Calculated properties

With DFT-HSE06, we obtain for ordered AlP0.5As0.5 (C2/m) (keeping the Ga2PAs lattice) a calculated energy gap of 0.9 eV. With DFT-PBEsol, we obtain for Ti2GaGe3 (Amm2) an average volume per atom of 16 Å3/atom.